An ordered monolayer of the alcohol C10H5F17O (R-OH → RO* + ½ H2, R = 1H,1H,2H,2H-perfluorodecyl) on (111) face of bare nickel (2.75 molecules/nm², 1 per cell) was studied in r²SCAN+rVV10 on rev-vdW-DF2 geometries (remark: not checked against measurements; uncertain by about 0.2 μB), where its change in the ferromagnetic slab's spin moment on coating equals -0.4 μB per molecule.